Computed values

When N substituting for O in rutile GeO2 [P4_2/mnm, #136] (total magnetic moment 0 μB for q = +5 and 1 μB for q = +4, metastable configuration at q = +4) is calculated with HSE06 (remark: it has rearranged away from the named sites; the same atoms are lower as another defect; an unsure charge correction), the mass-weighted displacement ΔQ between the charge states (+5/+4) is 2.40 amu^½ Å and the largest displacement of an atom between the charge states (+5/+4) is 0.23 Å.
When interstitial O near the SiO2/Si0.5Ge0.5(001) interface, with the Si0.5Ge0.5 strained to Si (amorphous SiO2 layer, 0.3 Å away from interface 1, bonded to 2 silicon atom(s) when the charge is 0 and 2 when it is -2) is calculated with HSE06 (remark: one site in one model; one charge is only metastable; its rebonding leaves an atom further out short of a bond; this method missed its lab check; includes rebonding), the mass-weighted displacement ΔQ between the charge states (0/-2) is 17.3 amu^½ Å.
We ran HISS on N substituting for O in ordered Hf0.5Zr0.5O2 [Pc, #7] (O site, 2 Hf + 2 Zr neighbours at a mean 2.19 Å, net moment 1 μB at charge +6 and 0 μB at charge +5) (remark: it has rearranged away from the named sites; one charge is never the lowest (negative U); an unsure charge correction; a lower structure may be missing) and found that its mass-weighted displacement ΔQ between the charge states (+6/+5) is 3.69 amu^½ Å and its largest displacement of an atom between the charge states (+6/+5) is 0.18 Å.
When C substituting for O neighboring a Cu interstitial defect in alpha-quartz SiO2 [P3_221, #154] (total magnetic moment 0 μB for q = +3 and 1 μB for q = +2, metastable configuration at q = +2) is calculated with HISS (remark: the same atoms are lower as another defect; the pair isn't bound at some charges; an unsure charge correction), the mass-weighted displacement ΔQ between the charge states (+3/+2) is 7.21 amu^½ Å and the largest displacement of an atom between the charge states (+3/+2) is 0.83 Å.
We ran HISS on Ca on Ga's site next to a vacancy of Ga in wurtzite GaN [P63mc] (net spin 0 μB at charge 0 and 1 μB at charge -1) and found that its mass-weighted displacement ΔQ between the charge states (0/-1) is 2.21 amu^½ Å and its largest displacement of an atom between the charge states (0/-1) is 0.13 Å.
We ran HSE06 on Al substituting for Si neighboring a Si monovacancy in 4H-SiC [P6_3mc, #186] (hk configuration on Si sites, total magnetic moment 2 μ_B for q = -1 and 3 μ_B for q = -2) (remark: the same atoms are lower as another defect; the spin is unsure; may be a broken-symmetry spin state; the pair isn't bound at some charges) and found that its mass-weighted displacement ΔQ between the charge states (-1/-2) is 0.64 amu^½ Å and its largest displacement of an atom between the charge states (-1/-2) is 0.06 Å.
We ran DD-r2SCAN on Co substituting for La in hexagonal La2O3 [P-3m1, #164] (total magnetic moment 5 μB for q = +3 and 6 μB for q = +2) (remark: the same atoms are lower as another defect; may be a broken-symmetry spin state; the spin is unsure) and found that its mass-weighted displacement ΔQ between the charge states (+3/+2) is 4.14 amu^½ Å and its largest displacement of an atom between the charge states (+3/+2) is 0.36 Å.
We ran HSE06 on S substituting for As neighboring a Ga monovacancy in zinc-blende GaAs [F-43m, #216] (total magnetic moment 2 μB for q = 0 and 1 μB for q = -1) (remark: the spin is unsure) and found that its mass-weighted displacement ΔQ between the charge states (0/-1) is 3.04 amu^½ Å and its largest displacement of an atom between the charge states (0/-1) is 0.14 Å.
We ran HISS on Lu on Hf's site next to Lu on Hf's site in monoclinic HfO2 [P21/c] (net spin 0 μB at charge 0 and 1 μB at charge -1, in a metastable form at charge -1) (remark: one charge is never the lowest (negative U)) and found that its mass-weighted displacement ΔQ between the charge states (0/-1) is 7.56 amu^½ Å and its largest displacement of an atom between the charge states (0/-1) is 1.49 Å.
When interstitial H near the interface of Al2O3 on In0.5Ga0.5As(110) (0.2 Å into the amorphous Al2O3 from interface 2, the lower (110) face of In0.5Ga0.5As against Al2O3, bonded to 1 As at charge +1, bonded to 1 Al + 1 Ga at charge -1) is calculated with HSE06 (remark: one site in one model; one charge is only metastable; includes a wider rearrangement of the stack; this method missed its lab check; includes rebonding), the mass-weighted displacement ΔQ between the charge states (+1/-1) is 21.0 amu^½ Å.
When a vacancy of O in wurtzite BeO [P63mc] (net spin 1 μB at charge -1 and 0 μB at charge -2) is calculated with r2SCAN (remark: one charge is never the lowest (negative U)), the mass-weighted displacement ΔQ between the charge states (-1/-2) is 3.30 amu^½ Å and the largest displacement of an atom between the charge states (-1/-2) is 0.58 Å.
When As substituting for O in sapphire (Al2O3) (total magnetic moment 1 μB for q = +4 and 0 μB for q = +3) is calculated with DD-r2SCAN (remark: it has rearranged away from the named sites; an unsure charge correction), the mass-weighted displacement ΔQ between the charge states (+4/+3) is 3.52 amu^½ Å and the largest displacement of an atom between the charge states (+4/+3) is 0.34 Å.
We ran HSE06 on Na substituting for Zn neighboring an O monovacancy in B4 ZnO (total magnetic moment 1 μB for q = 0 and 0 μB for q = -1) (remark: one charge is never the lowest (negative U)) and found that its mass-weighted displacement ΔQ between the charge states (0/-1) is 5.31 amu^½ Å and its largest displacement of an atom between the charge states (0/-1) is 0.39 Å.
We ran HSE06 on a Si vacancy near the interface of SiO2 on relaxed Si0.25Ge0.75(001) (2.4 Å into the Si0.25Ge0.75 from interface 1, at a site bonded to 2 Ge + 2 Si) (remark: one site in one model; one charge is only metastable; the defect moves or rebonds away from this site; its rebonding leaves an atom further out short of a bond; not converged with the cell's size; this method missed its lab check) and found that its mass-weighted displacement ΔQ between the charge states (-3/-4) is 2.7 amu^½ Å.
We ran DD-r2SCAN on Pd substituting for Zr in monoclinic ZrO2 [P2_1/c, #14] (total magnetic moment 0 μB for q = -2 and 1 μB for q = -3) and found that its mass-weighted displacement ΔQ between the charge states (-2/-3) is 2.05 amu^½ Å and its largest displacement of an atom between the charge states (-2/-3) is 0.20 Å.
We ran HSE06+D3(BJ) on substitutional S on the O site near the interface of amorphous HfO2 on monolayer WS2 (3.0 Å from interface 1 in a-HfO2, coordinated by 3 Hf) (remark: one site in one model; includes a wider rearrangement of the stack; not converged with the cell's size; this method missed its lab check; includes rebonding) and found that its mass-weighted displacement ΔQ between the charge states (+4/0) is 25.3 amu^½ Å.
We ran HISS on Al substituting for Si neighboring C substituting for Si in beta-Si3N4 (total magnetic moment 0 μB for q = -1 and 1 μB for q = -2) (remark: the pair isn't bound at some charges) and found that its mass-weighted displacement ΔQ between the charge states (-1/-2) is 3.55 amu^½ Å and its largest displacement of an atom between the charge states (-1/-2) is 0.50 Å.
When S substituting for O in tetragonal rutile SnO2 (total magnetic moment 0 μB for q = +2 and 1 μB for q = +1, metastable configuration at q = +2) is calculated with r2SCAN (remark: one charge is never the lowest (negative U)), the mass-weighted displacement ΔQ between the charge states (+2/+1) is 7.11 amu^½ Å and the largest displacement of an atom between the charge states (+2/+1) is 0.70 Å.
When a F interstitial defect neighboring an O interstitial defect in diamond cubic Si [Fd-3m, #227] (total magnetic moment 1 μB for q = 0 and 0 μB for q = -1, metastable configuration at q = 0) is calculated with DD-r2SCAN (remark: one charge is never the lowest (negative U)), the mass-weighted displacement ΔQ between the charge states (0/-1) is 1.99 amu^½ Å and the largest displacement of an atom between the charge states (0/-1) is 0.21 Å.
We ran HISS on La substituting for Ca in fluorite CaF2 (total magnetic moment 1 μB for q = 0 and 0 μB for q = -1, metastable configuration at q = 0) and found that its mass-weighted displacement ΔQ between the charge states (0/-1) is 2.47 amu^½ Å and its largest displacement of an atom between the charge states (0/-1) is 0.32 Å.
We ran HSE06 on Mg substituting for Ti in anatase (TiO2) (total magnetic moment 1 μB for q = +1 and 0 μB for q = 0) (remark: the same atoms are lower as another defect) and found that its mass-weighted displacement ΔQ between the charge states (+1/0) is 2.61 amu^½ Å and its largest displacement of an atom between the charge states (+1/0) is 0.22 Å.
We ran DD-r2SCAN on Li substituting for Al in wurtzite AlN (total magnetic moment 1 μB for q = -1 and 0 μB for q = -2) and found that its mass-weighted displacement ΔQ between the charge states (-1/-2) is 1.20 amu^½ Å and its largest displacement of an atom between the charge states (-1/-2) is 0.26 Å.
We ran HSE06 on Co on Mg's site in MgO [Fm-3m] (net spin 1 μB at charge +2 and 0 μB at charge +1) (remark: the spin is unsure) and found that its mass-weighted displacement ΔQ between the charge states (+2/+1) is 0.97 amu^½ Å and its largest displacement of an atom between the charge states (+2/+1) is 0.06 Å.
We ran DD-r2SCAN on N substituting for O neighboring an In monovacancy in bixbyite In2O3 (at the In site with 6 O neighbors (average distance 2.19 Å), spin moment 0 μB in the +2 charge state and 1 μB in the +1 charge state) (remark: it has rearranged away from the named sites; one charge is never the lowest (negative U)) and found that its mass-weighted displacement ΔQ between the charge states (+2/+1) is 3.03 amu^½ Å and its largest displacement of an atom between the charge states (+2/+1) is 0.25 Å.
When Ga_Si near the interface of the SiO2-capped polar faces of GaN (2.0 Å into amorphous SiO2 from interface 1 (Ga face, (0001), of GaN), site bonded to 4 O) is calculated with HSE06 (remark: one site in one model; involves a charge at which the stack's own anions bond to each other; this method missed its lab check; includes rebonding), the mass-weighted displacement ΔQ between the charge states (+1/0) is 4.7 amu^½ Å.
When C_i near the SiO2/4H-SiC(11-20) interface (in SiO2 (amorphous), d = 2.5 Å from interface 2, bonded neighbours 2 O + 1 Si and 2 O + 1 Si in charge states +2 and -2, respectively) is calculated with HSE06 (remark: one site in one model; includes a wider rearrangement of the stack; its rebonding leaves an atom further out short of a bond; this method missed its lab check), the mass-weighted displacement ΔQ between the charge states (-1/-2) is 3.5 amu^½ Å.
When Al on C's site next to a vacancy of C in C [Fd-3m] (net spin 0 μB at charge +1 and 1 μB at charge 0) is calculated with r2SCAN, the mass-weighted displacement ΔQ between the charge states (+1/0) is 0.19 amu^½ Å and the largest displacement of an atom between the charge states (+1/0) is 0.02 Å.
We ran DD-r2SCAN on Ge substituting for P in zinc-blende GaP [F-43m, #216] (total magnetic moment 1 μB for q = 0 and 0 μB for q = -1) and found that its mass-weighted displacement ΔQ between the charge states (0/-1) is 1.47 amu^½ Å and its largest displacement of an atom between the charge states (0/-1) is 0.08 Å.
When C substituting for O neighboring an O monovacancy in beta-Ga2O3 [C2/m, #12] (O sites with 3 Ga ligands, mean bond length 1.91 Å, and 4 Ga ligands, mean bond length 2.01 Å, net spin moment 1 μB when the charge is -1 and 0 μB when it is -2, metastable geometry at charge -2) is calculated with r2SCAN (remark: one charge is never the lowest (negative U)), the mass-weighted displacement ΔQ between the charge states (-1/-2) is 2.98 amu^½ Å and the largest displacement of an atom between the charge states (-1/-2) is 0.29 Å.
When an Y monovacancy in C-type Y2O3 (at the Y site with 6 O neighbors (average distance 2.28 Å), spin moment 3 μB in the +2 charge state and 2 μB in the +1 charge state) is calculated with DD-r2SCAN (remark: the spin is unsure), the mass-weighted displacement ΔQ between the charge states (+2/+1) is 2.74 amu^½ Å and the largest displacement of an atom between the charge states (+2/+1) is 0.18 Å.
When extra O atom at an interstitial site near the amorphous HfO2/amorphous InGaZn4O7 interface (in InGaZn4O7 (amorphous), d = 5.1 Å from interface 2, bonded neighbours 2 Ga + 2 Zn and 2 Ga + 2 Zn in charge states 0 and -2, respectively) is calculated with HSE06 (remark: one site in one model; a metastable level; the glass itself may hold the carrier; the defect moves or rebonds away from this site; this method missed its lab check; includes rebonding), the mass-weighted displacement ΔQ between the charge states (0/-1) is 5.3 amu^½ Å.
We ran DD-r2SCAN on W substituting for Ti in tetragonal SrTiO3 (total magnetic moment 0 μB for q = +2 and 1 μB for q = +1) (remark: depends on the cell's size; may include a distortion of the host itself) and found that its mass-weighted displacement ΔQ between the charge states (+2/+1) is 2.23 amu^½ Å and its largest displacement of an atom between the charge states (+2/+1) is 0.10 Å.